| Compound | System | Theory | Remark | Result |
|---|---|---|---|---|
| aqueous equilibrium [Bi(NH3)2(H2O)6]³⁺ ⇌ [Bi(NH3)2(OH)(H2O)3]²⁺ + 2 H2O + H⁺ | - | PBE0-D3(BJ)/SMD//B3LYP-D4 with no outer waters and a literature proton hydration energy | the same calculation in ωB97M-V/SMD missed its lab check; the method's mean absolute error on like measurements is 4.1 log units | dissociation constant (pKa, 25 °C) -2.4 |
| reaction [HfCl(OH)(H₂O)₆]²⁺ ⇌ [HfCl(OH)₂(H₂O)₄]⁺ + H₂O + H⁺ in aqueous solution | - | ωB97M-V/SMD//B3LYP-D4 with 12 explicit outer waters | this method missed its lab check; the method's mean absolute error on like measurements is 1.6 log units | dissociation constant (pKa, 25 °C) 1.4; standard Gibbs free energy of reaction at 25 °C 7.9 kJ/mol |
| reaction [SbCl₃(OH)]⁻ + H₂O ⇌ [SbCl₃(OH)₂]²⁻ + H⁺ in aqueous solution | - | ωB97M-V/SMD//B3LYP-D4 with 12 explicit outer waters | this method missed its lab check; the method's mean absolute error on like measurements is 1.6 log units; a species often fell apart among outer waters | dissociation constant (pKa, 25 °C) 1.2; standard Gibbs free energy of reaction at 25 °C 6.9 kJ/mol |
| dissociation of [Zn(CH₂N₅)(H₂O)₅]⁺ into [Zn(CH₂N₅)(OH)(H₂O)₂], 2 H₂O and H⁺ in aqueous solution | ligand, in any protonation state: 5-aminotetrazolate | r2SCAN-D4/SMD//B3LYP-D4 with no outer waters and a literature proton hydration energy | the same calculation in ωB97M-V/SMD missed its lab check; the method's mean absolute error on like measurements is 4.0 log units | dissociation constant (pKa, 25 °C) 8.7 |
| reaction [VO₂F(OH)]⁻(aq) ⇌ [VO₃F]²⁻(aq) + H⁺(aq) | - | PBE0-D3(BJ)/SMD//B3LYP-D4 with no outer waters and a literature proton hydration energy | the same calculation in ωB97M-V/SMD missed its lab check; the method's mean absolute error on like measurements is 4.1 log units | dissociation constant (pKa, 25 °C) 14.8 |
| aqueous protolytic equilibrium [Ce(C₅H₇O₂)(H₂O)₆]²⁺ ⇄ [Ce(C₅H₇O₂)(OH)(H₂O)₅]⁺ + H⁺ | ligand, in any protonation state: acetylacetonate | r2SCAN-D4/SMD//B3LYP-D4 with 12 explicit outer waters | the same calculation in ωB97M-V/SMD missed its lab check; the method's mean absolute error on like measurements is 2.6 log units; Ce's f orbital was held fixed, which can move it by several kJ/mol | dissociation constant (pKa, 25 °C) 6.5 |
| [Si(C₂H₃O₂)(OH)₃](aq) + H₂O ⇌ [Si(C₂H₃O₂)(OH)₄]⁻(aq) + H⁺(aq) | ligand, in any protonation state: acetate | ωB97M-V/SMD//B3LYP-D4 with 12 explicit outer waters plus a DLPNO-CCSD(T) correction found without them | the same calculation in ωB97M-V/SMD missed its lab check; the method's mean absolute error on like measurements is 1.9 log units | dissociation constant (pKa, 25 °C) 8.2 |
| the aqueous equilibrium [Fe(C3H3O4)(H2O)5]²⁺ ⇌ [Fe(C3H2O4)(H2O)4]⁺ + H2O + H⁺ | ligand, in any protonation state: malonate | PBE0-D3(BJ)/SMD//B3LYP-D4 with 12 explicit outer waters | the same calculation in ωB97M-V/SMD missed its lab check; the method's mean absolute error on like measurements is 2.2 log units | dissociation constant (pKa, 25 °C) -3.6 |
| formation of the [MoO₃(C₂H₄NO₂)(H₂O)]⁻ anion by H⁺ release from aqueous [MoO₂(C₂H₄NO₂)(OH)(H₂O)] | ligand, in any protonation state: glycinate | PBE0-D3(BJ)/SMD//B3LYP-D4 with 12 explicit outer waters | the same calculation in ωB97M-V/SMD missed its lab check; the method's mean absolute error on like measurements is 2.2 log units | dissociation constant (pKa, 25 °C) -1.3 |
| reaction [ZnCl₃(H₂O)]⁻(aq) ⇌ [ZnCl₃(OH)]²⁻(aq) + H⁺(aq) | - | ωB97M-V/SMD//B3LYP-D4 with 12 explicit outer waters | this method missed its lab check; the method's mean absolute error on like measurements is 1.6 log units | dissociation constant (pKa, 25 °C) 8.7; standard Gibbs free energy of reaction at 25 °C 49.5 kJ/mol |
| the aqueous equilibrium [BF3(OH)]⁻ ⇌ [BOF3]²⁻ + H⁺ | - | ωB97M-V/SMD//B3LYP-D4 with 12 explicit outer waters | this method missed its lab check; the method's mean absolute error on like measurements is 1.6 log units | dissociation constant (pKa, 25 °C) 16.0; standard Gibbs free energy of reaction at 25 °C 91.3 kJ/mol |
| the aqueous equilibrium [SnCl(H2O)3]⁺ ⇌ [SnCl(OH)(H2O)2] + H⁺ | - | ωB97M-V/SMD//B3LYP-D4 with no outer waters and a literature proton hydration energy | this method missed its lab check; the method's mean absolute error on like measurements is 4.1 log units | dissociation constant (pKa, 25 °C) 1.4; standard Gibbs free energy of reaction at 25 °C 8.0 kJ/mol |
| the aqueous equilibrium [CdF2(H2O)4] ⇌ [CdF2(OH)(H2O)3]⁻ + H⁺ | - | r2SCAN-D4/SMD//B3LYP-D4 with 12 explicit outer waters | the same calculation in ωB97M-V/SMD missed its lab check; the method's mean absolute error on like measurements is 2.6 log units | dissociation constant (pKa, 25 °C) 4.7 |
| dissociation of [In(C₂H₈N₂)(H₂O)₄]³⁺ into [In(C₂H₈N₂)(OH)(H₂O)₃]²⁺ and H⁺ in water | ligand, in any protonation state: ethylenediamine | PBE0-D3(BJ)/SMD//B3LYP-D4 with 12 explicit outer waters | the same calculation in ωB97M-V/SMD missed its lab check; the method's mean absolute error on like measurements is 2.2 log units | dissociation constant (pKa, 25 °C) 2.9 |
| dissociation of C₆H₅NO₂ into H⁺ and C₆H₄NO₂⁻ in aqueous solution | ligand, in any protonation state: picolinate | ωB97M-V/SMD//B3LYP-D4 with 12 explicit outer waters | the method's mean absolute error on like measurements is 1.1 log units | dissociation constant (pKa, 25 °C) 5.2; standard Gibbs free energy of reaction at 25 °C 29.5 kJ/mol |
| dissociation of [Ru(NH₂OH)(H₂O)₅]³⁺ into [Ru(NH₂OH)(OH)(H₂O)₄]²⁺ and H⁺ in water | ligand, in any protonation state: hydroxylamine | r2SCAN-D4/SMD//B3LYP-D4 with no outer waters and a literature proton hydration energy | the same calculation in ωB97M-V/SMD missed its lab check; the method's mean absolute error on like measurements is 4.0 log units | dissociation constant (pKa, 25 °C) -6.4 |
| reaction [Zn(C₃H₄N₂)(H₂O)₅]²⁺ ⇌ [Zn(C₃H₄N₂)(OH)(H₂O)₃]⁺ + H₂O + H⁺ in aqueous solution | ligand, in any protonation state: pyrazole | PBE0-D3(BJ)/SMD//B3LYP-D4 with no outer waters and a literature proton hydration energy | the same calculation in ωB97M-V/SMD missed its lab check; the method's mean absolute error on like measurements is 4.1 log units | dissociation constant (pKa, 25 °C) 8.8 |
| reaction [Cu(NH₃)₂(H₂O)₄]²⁺ ⇌ [Cu(NH₃)₂(OH)(H₂O)₂]⁺ + H₂O + H⁺ in aqueous solution | - | ωB97M-V/C-PCM//B3LYP-D4 with no outer waters and a literature proton hydration energy | the same calculation in ωB97M-V/SMD missed its lab check | dissociation constant (pKa, 25 °C) 5.8 |
| the aqueous equilibrium C7H5NO4 ⇌ C7H4NO4⁻ + H⁺ | ligand, in any protonation state: dipicolinate | r2SCAN-D4/SMD//B3LYP-D4 with no outer waters and a literature proton hydration energy | the same calculation in ωB97M-V/SMD missed its lab check; the method's mean absolute error on like measurements is 3.4 log units | dissociation constant (pKa, 25 °C) 1.7 |
| aqueous equilibrium [In(C6H5N3)(H2O)5]³⁺ + H2O ⇌ [In(C6H4N3)(H2O)6]²⁺ + H⁺ | ligand, in any protonation state: benzotriazole | r2SCAN-D4/SMD//B3LYP-D4 with no outer waters and a literature proton hydration energy | the same calculation in ωB97M-V/SMD missed its lab check; the method's mean absolute error on like measurements is 4.0 log units | dissociation constant (pKa, 25 °C) 2.9 |
| the aqueous equilibrium [Ni(HSO4)(H2O)5]⁺ ⇌ [Ni(SO4)(H2O)5] + H⁺ | ligand, in any protonation state: sulfate | r2SCAN-D4/SMD//B3LYP-D4 with 12 explicit outer waters | the same calculation in ωB97M-V/SMD missed its lab check; the method's mean absolute error on like measurements is 2.6 log units | dissociation constant (pKa, 25 °C) -3.1 |
| the aqueous equilibrium [WO2(HPO4)(OH)(H2O)2]⁻ ⇌ [WO2(HPO4)(OH)2(H2O)]²⁻ + H⁺ | ligand, in any protonation state: phosphate | DLPNO-CCSD(T)/CBS//B3LYP-D4 plus ωB97M-V/SMD solvation with no outer waters and a literature proton hydration energy | the same calculation in ωB97M-V/SMD missed its lab check; the method's mean absolute error on like measurements is 4.4 log units | dissociation constant (pKa, 25 °C) 6.3 |
| formation of [ReO₄]⁻ from aqueous [ReO₃(OH)(H₂O)] with release of H₂O and H⁺ | - | ωB97M-V/SMD//B3LYP-D4 with 12 explicit outer waters | this method missed its lab check; the method's mean absolute error on like measurements is 1.6 log units; a species may have a lower form | dissociation constant (pKa, 25 °C) -6.0; standard Gibbs free energy of reaction at 25 °C -34.3 kJ/mol |
| dissociation of [Ru(C₃H₄N₂)(H₂O)₅]³⁺ into [Ru(C₃H₄N₂)(OH)(H₂O)₄]²⁺ and H⁺ in water | ligand, in any protonation state: pyrazole | ωB97M-V/SMD//B3LYP-D4 with 12 explicit outer waters | this method missed its lab check; the method's mean absolute error on like measurements is 1.6 log units | dissociation constant (pKa, 25 °C) 1.8; standard Gibbs free energy of reaction at 25 °C 10.1 kJ/mol |